Computed values

We ran MACE-MPA-0 (machine-learned potential) on MgZnSiGeO6 (No. 146) and found that its shear modulus (Hill average) is 83.82 GPa, its Young's modulus (Hill average) is 216.4 GPa, its elastic constant C11 is 365.4 GPa, its elastic constant C12 is 139.9 GPa, its elastic constant C13 is 74.56 GPa and its elastic constant C33 is 274.5 GPa.